Calculated properties

| formula | symmetry | functional | remark | result |
|---|---|---|---|---|
| Zn2Fe(PO4)2 | P-1 | r2SCAN+U and HSE06 | - | static dielectric constant 7.7 |
| Sc3As2Te | P63/mmc | r²SCAN | - | highest phonon energy 34 meV |
| La3NiPd2Sn3 | P-62m | r²SCAN | without LO-TO splitting | highest zone-center phonon frequency 181 cm⁻¹ |
| Cu2ZnGeSe2S2 | Pmn21 | r²SCAN | - | volume 20.1 Å³ per atom |